First-principles data

Formula; System; Theory; Remark; Result
amorphous ZrO2 on amorphous Al2O3; "O atom (bonded to 3 Zr at 2.06 to 2.15 Å; 2.4 Å from the defect's centre; 1.2 Å into the amorphous ZrO2 from the interface) at an O vacancy (charge 0; 0.9 Å into the amorphous Al2O3 from the interface) in a stack"; PBEsol ΔSCF on HSE06 geometries; "atoms' shifts narrowly missed their lab check; one small model of the interface; includes a wider rearrangement of the stack"; "O 1s core-electron binding energy shift (ΔCEBE), zeroed at the interior average of the amorphous ZrO2 film without the defect 0.01 eV; initial-state component of the O 1s binding-energy shift, referenced to the average peak position inside the pristine a-ZrO2 0.00 eV; O 1s final-state shift, referenced to the mean peak position in the interior of the pristine amorphous ZrO2 0.01 eV"
Si(100)-(2×1), with one F on each dimer atom; O atom (bonded to C and Al, and to Si of the surface) of intact adsorbed AlMe2(OiPr), coverage 0.85 per nm²; PBEsol ΔSCF on r2SCAN+rVV10 geometries; "not checked against measurements; at best metastable, as a reacted form is lower"; BE(O 1s) − BE(O 1s of O bonded to C and Al in AlMe2(OiPr) gas) 1.95 eV
amorphous InGaZnO4 with an amorphous Al2O3 overlayer; "O atom (bonded to 2 Zn at 1.97 to 2.05 Å and 2 In at 2.15 to 2.30 Å; 2.7 Å from the defect's centre; 6.9 Å into the amorphous InGaZnO4 from the interface) at an O vacancy with added F (charge +1; 6.0 Å into the amorphous InGaZnO4 from the interface) in a stack"; PBEsol ΔSCF on HSE06 geometries; "atoms' shifts narrowly missed their lab check; one small model of the interface; includes a wider rearrangement of the stack"; "O 1s core-electron binding energy shift (ΔCEBE), zeroed at the interior average of the amorphous InGaZnO4 film without the defect 0.16 eV; initial-state component of the O 1s binding-energy shift, referenced to the average peak position inside the pristine a-InGaZnO4 0.28 eV; O 1s final-state shift, referenced to the mean peak position in the interior of the pristine amorphous InGaZnO4 -0.12 eV"
amorphous In-Ga oxide (In:Ga = 1:2); O atom (neighbours Ga at 1.89 Å (which has 6 O), In at 2.06 Å (5 O), In at 2.11 Å (5 O)), defect-free, quenched sample 3; LAK ΔSCF on r2SCAN geometries; "not checked against measurements; a learned potential made the glass"; O 1s chemical shift in binding energy, referenced to the average of all O sites in the defect-free film -0.45 eV
non-crystalline In–Ga–Zn oxide with [In]:[Ga]:[Zn] = 2:1:3; "O atom (of a hydroxyl; neighbours Zn at 1.97 Å (which has 4 O), Zn at 1.97 Å (4 O), Zn at 2.10 Å (4 O); H at 0.986 Å; 0.99 Å from the defect) at interstitial H (charge +1; as a hydroxyl; nearest metals Zn at 2.4 Å, Zn at 2.5 Å, Zn at 2.6 Å, Ga at 2.9 Å and Zn at 3.2 Å)"; LAK ΔSCF on r2SCAN geometries; "a learned potential made the glass; includes a lasting rearrangement of the glass; without the cell's charged background, about 0.2 eV higher per unit of positive charge"; O 1s chemical shift in binding energy, referenced to the average of all O sites in the defect-free film 2.15 eV
pristine In0.5Ga0.5As(110); O atom (bonded to H and O) of intact adsorbed H2O2, adsorption density 0.69 nm⁻²; PBEsol ΔSCF on r2SCAN+rVV10 geometries; "not checked against measurements; the alloy is an ordered stand-in; at best metastable, as a reacted form is lower; less sure, as electrons probably drifted into a level that the hole pulls down"; O 1s BE shift (ref. O bound to H and O in H2O2 gas) -3.46 eV
amorphous In2O3 with an amorphous HfO2 overlayer; "O atom (bonded to 1 H at 0.97 Å and 2 In at 2.08 to 2.19 Å; bonded to the added H; 3.2 Å into the amorphous In2O3 from the interface) at an In vacancy with added 3 H (charge +2; 3.5 Å into the amorphous In2O3 from the interface) in a stack"; HSE06 ΔSCF; "atoms' shifts narrowly missed their lab check; one small model of the interface; includes a wider rearrangement of the stack"; O 1s core-electron binding energy shift (ΔCEBE), zeroed at the interior average of the amorphous In2O3 film without the defect 1.27 eV
SiO2/Si(001) interface at a compressive biaxial strain of 1.5%; "O atom (bonded to 2 Si at 1.60 to 1.64 Å with an angle of 142°; 2.7 Å from the defect's centre; 1.7 Å into the Si from the interface) at interstitial O (charge 0; 0.1 Å into the Si from the interface) in a stack"; HSE06 ΔSCF; "atoms' shifts narrowly missed their lab check; one small model of the interface"; ΔBE (O 1s, same atom, with defect minus without) 0.30 eV
amorphous InGaZnO4 (cooled at 270 K/ps); "hydroxyl's O at interstitial H (charge -1; with two electrons trapped on metals)"; HSE06 ΔSCF on r2SCAN geometries; "a learned potential made the glass; without the cell's charged background, about 0.2 eV higher per unit of positive charge; some sites may ionize in a larger cell; some sites aren't minima in HSE06; most sites include a lasting rearrangement of the glass; most sites are probably less stable than at charge +1"; "O 1s BE shift vs. the defect-free film's O mean (average of 34 sites) 1.15 eV; E_b(O 1s, lowest of 34 sites) − E_b(O 1s, defect-free film mean) -0.04 eV; maximum ΔE_B(O 1s) over 34 sites, referenced to the mean for O in the defect-free film 2.14 eV; average O 1s BE shift for the 6 sites with 2 In and 1 Zn nearest neighbors (vs. the O mean in the defect-free film) 0.93 eV"
GaN(0001) with 0.75 ML NH2 and 0.25 ML NH3 together capping every top Ga atom; "O atom (in C2H3O2, which has no bond to the surface; bonded to C; accepting 2 H bonds from N; one of 2 alike) of reacted acetic acid (split into C2H3O2 (with no bond to the surface) and H (on N)), adsorption density 0.95 nm⁻²"; PBEsol ΔSCF on r2SCAN+rVV10 geometries; "not checked against measurements; the slab has an unscreened polarization field; other products may be lower"; O 1s core-level shift (CLS) from the line of O bound to C in gas-phase AcOH -3.39 eV
amorphous SiO2 with an amorphous HfO2 overlayer; "added O atom (bonded to 4 Hf at 2.02 to 2.59 Å; 2.8 Å into the amorphous HfO2 from the interface) at interstitial O (charge -2; 2.8 Å into the amorphous HfO2 from the interface) in a stack"; HSE06 ΔSCF; "atoms' shifts narrowly missed their lab check; one small model of the interface; includes a wider rearrangement of the stack; atoms move off their sites"; O 1s core-electron binding energy shift (ΔCEBE), zeroed at the interior average of the amorphous HfO2 film without the defect -1.07 eV
hexagonal La2O3; Bi_La defect, charge -2, atom: O with 1 Bi at 2.48 Å and 5 La at 2.54 to 2.77 Å, 2.5 Å from the defect; r2SCAN ΔSCF; "such values missed their lab check; metastable, as the same atoms form a lower defect"; "ΔE_B(O 1s) relative to the same site in the perfect lattice 0.05 eV; O 1s binding energy minus its site-averaged value in the defect-free lattice -0.21 eV; initial-state component of the oxygen 1s XPS chemical shift, referenced to the same crystallographic site in the defect-free host 0.23 eV; ΔE_B(O 1s) due to final-state effects (vs. the same site in the pristine host) -0.18 eV"